Formula; Case; Theory; Remark; Result
freestanding ZrO2 membrane with (100) faces and 6 cation layers, derived from the antipolar orthorhombic Pbca polymorph; indexed on a 10.1 × 5.3 × 5.1 Å cell, at +1.5% biaxial strain, bare; r2SCAN+rVV10; not checked against measurements; "specific surface energy (mean of both faces, relative to the equally strained crystal) 2.02 J m-2; energy difference ΔE relative to the undeformed monoclinic (P21/c) bulk crystal 619.6 meV per cation; bulk energy difference ΔE (equally strained parent crystal minus unstrained monoclinic P21/c) 40.0 meV per cation; absolute electrostatic potential energy difference between the vacuum regions on either side of the slab 0.00 eV"
free-standing HfO2 slab (parent phase: polar orthorhombic Pca21, orientation: (111), cation layers: 3); polar axis c, with 4 H2O taken up on each face and 1 × (H⁺ taken off on the positive face and H⁺ added on the negative face) per 45 Å² cell; r2SCAN on r2SCAN+rVV10 geometries; not checked against measurements; "specific surface energy (mean of both faces, relative to the crystal and free H2O at 0 K) -0.34 J m-2; relative energy ΔE taking the bulk m-phase (P21/c) and isolated H2O at 0 K as zero -97.2 meV per cation; parent-crystal ΔE vs. bulk monoclinic (P21/c) 61.7 meV per cation; H2O adsorption energy per cell relative to the bare film (negative = favorable) -9.910 eV"
free-standing Hf0.5Zr0.5O2 slab (parent phase: polar orthorhombic Pca21, orientation: (100), cation layers: 8); polar axis c, Hf and Zr in alternate planes, with 2 H2O taken up on each face per 26 Å² cell; LDA on r2SCAN+rVV10 geometries; the same calculation in r2SCAN+rVV10 missed its lab check; "specific surface energy (mean of both faces, relative to the crystal and free H2O at 0 K) -0.48 J m-2; binding energy per adsorbed H2O relative to the pristine film (negative for favorable binding) -1.835 eV"